Computed values

We ran ωB97X-D3(BJ) on the gas-phase reaction HfCl4 + Si(NH2)4 → Hf(NH2)Cl3 + SiCl(NH2)3 (second reactant: a molecular model of an amino group; surface modeled: silicon nitride) and found that its distance between the Hf and Cl atoms of the reacting bond in the first reactant is 2.31 Å, its Mayer bond order of the reacting Hf-Cl bond in the first reactant is 1.17, its Hirshfeld stockholder charge of the first reactant's hafnium atom is 0.66 e, its Si–N interatomic distance for the bond undergoing reaction in the second reactant is 1.72 Å, its Mayer bond order of the reacting Si-N bond in the second reactant is 1.18 and its Si Hirshfeld charge (reactant 2) is 0.46 e. We ran CCSD(T)//PBE0-D3(BJ) on the gas-phase reaction SiH3(NH2) → SiH2 + NH3 (remark: not checked against measurements) and found that its one-step enthalpy of the transition state relative to the reactants at 298 K is 305.2 kJ/mol. We ran r2SCAN+rVV10//rev-vdW-DF2 on CH3C(NH)NH2 on the (0001) surface of cobalt (remark: the same calculation in rev-vdW-DF2 missed its lab check on binding energies) and found that its adsorption Gibbs free energy ΔG_ads(T, p) at T = 200 °C and p = 10 Pa, harmonic approximation is -0.20 eV, its adsorption Gibbs free energy ΔG_ads(T, p) at T = 300 °C and p = 10 Pa, harmonic approximation is 0.10 eV and its adsorption Gibbs free energy ΔG_ads(T, p) at T = 400 °C and p = 10 Pa, harmonic approximation is 0.39 eV. When the gas-phase ligand exchange Cu(Me-amd) + BH3 → CuH + BH2N(C(CH3)(NCH3))(CH3) (Me-amd: N,N'-dimethylacetamidinate) is calculated with CCSD(T)//ωB97X-D3(BJ) (remark: not checked against measurements; its basis overbinds saddles with such heavy atoms, so the barrier is probably too low), the singlet TS enthalpy at 298 K with respect to the isolated reactants (step 2 of 2) is -235.3 kJ/mol. We ran optB88-vdW//rev-vdW-DF2 on C atom adsorbed on Rh(111) at an I precoverage of 4.0 nm⁻² (1.01 nm² of surface per periodic cell) (remark: the same calculation in rev-vdW-DF2 missed its lab check on clean surfaces) and found that its E_f (vs. CH4(g), H2(g)) is 1.88 eV and its change in adsorption energy relative to the clean surface (positive = weaker binding) is 0.41 eV. When an In atom (bonded to 6 O; to 5 O without the defect; 3.56 Å from the defect) at an O vacancy holding one H (charge -1; as H on metal; the missing O was bonded to 2 In, 1 Ga and 1 Zn; nearest metals In at 1.5 Å, In at 1.8 Å, In at 2.6 Å, In at 2.8 Å and Ga at 3.4 Å) in a-InGaZnO (In:Ga:Zn = 2:3:1) is calculated with DFT-r2SCAN (remark: not checked against measurements; a learned potential made the glass; metals trap two of the electrons, and in HSE06 such forms are almost never as stable as charge +1; without the cell's charged background, about 0.2 eV higher per unit of positive charge; with the core hole its sign may differ), the initial-state In 1s core-level shift (CLS) from the mean In binding energy in the defect-free film is -0.03 eV and the initial-state In 1s core-level binding energy shift relative to the same atom in the defect-free structure is 0.01 eV. When the gas-phase dissociative electron attachment e⁻ + Mo(NtBu)2H2 → Mo(NtBu)2H⁻ + H is calculated with ωB97M-V//ωB97X-D3(BJ) (remark: not checked against measurements; a ground state's spin is unsure), the 0 K thermochemical threshold energy is 1.65 eV. We ran rev-vdW-DF2 on CCOH* dissociation to CCO* + H* at the (211) surface of iridium (remark: this method missed its lab check) and found that its Ea from the adsorbed reactant is 1.16 eV.